At the r2SCAN meta-GGA level, a complex of one oxygen vacancy and 2 fluorine atoms near the interface of Al2O3 on GaN(0001) (1.1 Å into amorphous Al2O3 from interface 2 (N face, (000-1), of GaN)) (remark: one site in one model; the defect moves or rebonds away from this site; not checked against measurements) shows a binding energy (positive if bound) relative to 2 separate atoms of interstitial F 5.2 Å into the amorphous Al2O3 (Fermi level at mid-gap of GaN) of 2.68 eV and a binding energy (positive if bound) relative to 2 separate atoms of interstitial F 5.2 Å into the amorphous Al2O3 (Fermi level at the CBM of GaN) of 0.32 eV.